Simulation summary

| Crystal | Case | Functional | Remark | Initial-state part of the Sb 3d5/2 shift (relative to Sb bonded to 3 Si in gaseous Sb(SiMe3)3) [eV] |
|---|---|---|---|---|
| α-cristobalite SiO2(101) slab with single (Q3) silanols at a coverage of 4.9 nm⁻² | Sb atom (in C6H18Cl2GeSbSi2; bonded to Ge and 2 Si) of the adsorbed product of the step O-GeCl3* + Sb(SiMe3)3 → O-GeCl2(Sb(SiMe3)2)* + SiMe3Cl (earlier: GeCl4 binds at O-H and loses Cl as HCl), areal coverage of 0.61 per square nanometer | r2SCAN ΔSCF on r2SCAN+rVV10 geometries | not checked against measurements; the product may have lower forms | 1.55 |